Calculated properties

Bi7 C12 Fe8 La21 (Fm-3m) by r2SCAN => n(La 5d) per atom summed over filled states 2.1, normalized first moment of the occupied La 5d projected density of states about E_F -2.24 eV, n(La 4f) per atom summed over filled states 0.2, normalized first moment of the occupied La 4f projected density of states about E_F -1.83 eV, n(Fe 3d) per atom summed over filled states 6.6, normalized first moment of the occupied Fe 3d projected density of states about E_F -2.68 eV
Ag3 Al1 Ga2 Se6 (I-4) by HSE06 => calculated electronic band gap 1.69 eV